First-principles data

Br$_{4}$Rb$_{2}$Sr (space group Pbam) / r2SCAN+rVV10 / magnitude of the Sr quadrupole coupling constant: 27.1 MHz / Sr NQR frequency ν$_{NQR}$ (highest line): 4.22 MHz
Br$_{5}$CoFr$_{3}$ (space group I4/mcm) / r2SCAN+U+rVV10 / calculated minimum direct energy gap: 3.14 eV / bandgap calculated with spin–orbit coupling (SOC): 2.93 eV
Ga$_{6}$Mn$_{2}$Sc$_{3}$ (space group Pnma) / DFT-r2SCAN / ΔE$_{f}$: -0.53 eV/atom
As$_{2}$KRhRu (space group I-4m2) / DFT-r2SCAN / magnitude of the Ru quadrupole coupling constant: 24.5 MHz / Ru NQR frequency ν$_{NQR}$ (highest line): 7.34 MHz / electric field gradient (EFG) V$_{zz}$ at rhodium nuclei: 5.09 ×10²¹ V/m² / EFG asymmetry parameter η at the Rh site: 0.00 / electric field gradient (EFG) V$_{zz}$ at arsenic nuclei: -6.11 ×10²¹ V/m² / EFG asymmetry parameter η at the As site: 0.98
Bi$_{2}$GeZr$_{6}$ (space group P-62m) / DFT-r2SCAN / calculated VBM–CBM gap: 0.00 eV
Ag$_{4}$F$_{6}$Mg (space group P4/mnc) / DFT-r2SCAN / ab-plane hole mass: 4.2 m_e / c-axis hole mass m$_{h}$,c: 12 m_e
Cs$_{3}$O$_{8}$RbRe$_{2}$ (space group C2/m) / r2SCAN shifted to the HSE06 gap / refractive index for 589 nm light polarised at an angle of 41° to the a-axis: 1.78 / RI at 589 nm (along b): 1.84 / refractive index at 589 nm at 39° to the c axis: 1.92
C$_{13}$H$_{10}$Cl$_{2}$N$_{2}$O (space group P-1) / r2SCAN+rVV10 / energy above the convex hull: 327 meV per atom / cohesive energy: 5.04 eV/atom / density ρ: 1.59 g/cm^3